HLE16 predicts that the neutral Na vacancy (V_Na) in MnNaO6Si2 clinopyroxene (40-atom cell) has a net μ_spin per cell of 15 μ_B and a largest atomic spin magnetic moment of 4.086 μ_B.
DFT (r2SCAN) predicts that Se substituting for Cl (site 5 of 6) in Li2AgMnCl6 [P1] (5.56% Se) (remark: doubtful) has a net μ_spin per cell of 11 μ_B and a largest atomic spin magnetic moment of 3.920 μ_B.
r2SCAN+rVV10 gives a neutral H interstitial (H_i) in Cl6CoTc [P-31m, trigonal] (24-atom cell) (remark: doubtful) a net μ_spin per cell of 1 μ_B.
WC gives the neutral Zr vacancy (V_Zr) in ordered Hf0.5Zr0.5O2 [I41/amd, tetragonal] (24-atom cell) (remark: doubtful: the moment doesn't fit the electron count, so bands are partly filled on this k-mesh) a net μ_spin per cell of 3.737 μ_B and a largest atomic spin magnetic moment of 0.410 μ_B.
DFT (PBEsol) gives Ga-site Ti (Ti_Ga) in AsGa (1 in 16) a net μ_spin per cell of 0.960 μ_B and a largest atomic spin magnetic moment of 0.706 μ_B.
DFT (r2SCAN) gives the neutral Bi vacancy (V_Bi) (site 1 of 2) in Bi2LiO6Ru [R3, rhombohedral] (30-atom cell) (remark: not the ground state) a net μ_spin per cell of 6 μ_B and a largest atomic spin magnetic moment of 1.627 μ_B.
rev-vdW-DF2 gives a neutral H interstitial (H_i) in BaCu2GeS4 [P3121, trigonal] (24-atom cell) (remark: doubtful: the moment doesn't fit the electron count, so bands are partly filled on this k-mesh) a net μ_spin per cell of 0.679 μ_B and a largest atomic spin magnetic moment of 0.128 μ_B.
optB86b-vdW predicts that S-site I (I_S) (site 1 of 2) in GaO2PS2 [P1, triclinic] (1 in 12) has a net μ_spin per cell of 1 μ_B and a largest atomic spin magnetic moment of 0.206 μ_B.
DFT (PBEsol) predicts that a neutral H interstitial in CaB2SnO6 [R-3] (40-atom cell) has a net μ_spin per cell of 1 μ_B.
SOGGA gives Pb-site Bi (Bi_Pb) (site 1 of 2) in O4Pb3 [Pbam, orthorhombic] (1 in 12) (remark: doubtful: the moment doesn't fit the electron count, so bands are partly filled on this k-mesh) a net μ_spin per cell of 0.776 μ_B and a largest atomic spin magnetic moment of 0.127 μ_B.
DFT (PBEsol) predicts that Se-site Cl (Cl_Se) (site 2 of 3) in GaLa3MnSe7 [P63, hexagonal] (1 in 28) (remark: not the ground state) has a net μ_spin per cell of 19 μ_B and a largest atomic spin magnetic moment of 4.198 μ_B.
DFT (r2SCAN) gives Ge-site Fe (Fe_Ge) in GeO6Ti2 [C2/c, monoclinic] (1 in 4) a net μ_spin per cell of 3.997 μ_B and a largest atomic spin magnetic moment of 3.149 μ_B.
DFT (PBEsol) predicts that a neutral F interstitial (F_i) in ordered In0.8Ga0.2N [R3m, rhombohedral] (30-atom cell) has a net μ_spin per cell of 0.957 μ_B and a largest atomic spin magnetic moment of 0.592 μ_B.
DFT (r2SCAN) gives the neutral Cd vacancy (V_Cd) (site 4 of 7) in Cd7SSe2Te4 [Cm, monoclinic] (28-atom cell) (remark: doubtful: the moment doesn't fit the electron count, so bands are partly filled on this k-mesh) a net μ_spin per cell of 1.333 μ_B and a largest atomic spin magnetic moment of 0.353 μ_B.
PBEsol+SOC predicts that the neutral Mn vacancy (V_Mn) (site 2 of 2) in Mn3O4 [I41/a, tetragonal] (28-atom cell) has a net μ_spin per cell of 4.998 μ_B, a largest atomic spin magnetic moment of 4.174 μ_B and a largest absolute orbital contribution to an atom's magnetic moment of 0.019 μ_B.
DFT (PBEsol) gives the neutral F vacancy (V_F) (site 3 of 3) in F8Mn3Zn [C222, orthorhombic] (36-atom cell) (remark: not the ground state) a net μ_spin per cell of 44 μ_B and a largest atomic spin magnetic moment of 4.372 μ_B.
DFT (r2SCAN) predicts that Nb-site Li (Li_Nb) (3-fold site) in Ba5Nb4O15 [P-3m1, trigonal] (1 in 4) has a net μ_spin per cell of 2 μ_B and a largest atomic spin magnetic moment of 0.606 μ_B.
DFT (PBEsol) predicts that S-site P (P_S) in FO4RbS [P-1, triclinic] (16.7% P) has a net μ_spin per cell of 1 μ_B and a largest atomic spin magnetic moment of 0.300 μ_B.
DFT (r2SCAN) predicts that Ca-site Hf (Hf_Ca) in cubic CaO3Si perovskite [Pm-3m, cubic] (1 in 8) has a net μ_spin per cell of 1.926 μ_B and a largest atomic spin magnetic moment of 1.071 μ_B.
DFT (PBEsol) gives the neutral Sb vacancy (V_Sb) in Cs3CuRb2Sb2 [R-3m, rhombohedral] (32-atom cell) (remark: doubtful: the moment doesn't fit the electron count, so bands are partly filled on this k-mesh) a net μ_spin per cell of 0.750 μ_B and a largest atomic spin magnetic moment of 0.040 μ_B.
DFT (r2SCAN) predicts that Hg substituting for Ga in hexagonal YGaO3 [P63cm] (1 in 6) has a net μ_spin per cell of 1 μ_B and a largest atomic spin magnetic moment of 0.188 μ_B.
Hartree-Fock predicts that Pb substituting for Al in 2H-CuAlO2 [P63/mmc] (12.5% Pb) (remark: doubtful) has a net μ_spin per cell of 0.500 μ_B and a largest atomic spin magnetic moment of 0.198 μ_B.
DFT (r2SCAN) predicts that Pb-site Sc (Sc_Pb) in pyrite-type O2Pb (1 in 8) (remark: doubtful) has a net μ_spin per cell of 1 μ_B.
r2SCAN+D3(BJ) gives the neutral Ga vacancy (V_Ga) (site 2 of 2) in CdGa2Se2Te2 [P1, triclinic] (35-atom cell) a net μ_spin per cell of 1 μ_B and a largest atomic spin magnetic moment of 0.316 μ_B.
AM05 predicts that Nb-site Hf (Hf_Nb) in KNbO3 [P4mm, tetragonal] (1 in 6) (remark: doubtful: the moment doesn't fit the electron count, so bands are partly filled on this k-mesh) has a net μ_spin per cell of 0.525 μ_B and a largest atomic spin magnetic moment of 0.043 μ_B.
MN15-L predicts that Sn-site Sc (Sc_Sn) in perovskite BaO3Sn (1 in 8) (remark: doubtful) has a net μ_spin per cell of 0.333 μ_B and a largest atomic spin magnetic moment of 0.038 μ_B.
DFT-LDA predicts that P-site Si (Si_P) in As4Ca3P2Sr3 [P-62m, hexagonal] (1 in 6) (remark: doubtful) has a net μ_spin per cell of 0.006 μ_B and a largest atomic spin magnetic moment of 0.001 μ_B.
DFT (r2SCAN) predicts that W-site Mo (Mo_W) in Ba2MnO6W [I4/mmm, tetragonal] (1 in 4) (remark: not the ground state) has a net μ_spin per cell of 19.95 μ_B and a largest atomic spin magnetic moment of 4.431 μ_B.
DFT (PBEsol) gives a neutral native Pd interstitial (Pd_i) in Cl2F2PdRb2 [Cmmm, orthorhombic] (28-atom cell) (remark: doubtful: the moment doesn't fit the electron count, so bands are partly filled on this k-mesh) a net μ_spin per cell of 0.667 μ_B and a largest atomic spin magnetic moment of 0.208 μ_B.
DFT (r2SCAN) gives Te-site Nb (Nb_Te) in Li2MnO6Te [R3, rhombohedral] (1 in 4) a net μ_spin per cell of 11 μ_B and a largest atomic spin magnetic moment of 2.611 μ_B.
Hartree-Fock predicts that a neutral Ta interstitial in Ag3TaSe2Te2 [Cmm2] (32-atom cell) has a net μ_spin per cell of 3 μ_B and a largest atomic spin magnetic moment of 1.713 μ_B.
hybrid DFT (HSE06) predicts that the neutral U vacancy (V_U) in O2TeU2 [I4/mmm, tetragonal] (25-atom cell) has a net μ_spin per cell of 24 μ_B and a largest atomic spin magnetic moment of 1.983 μ_B.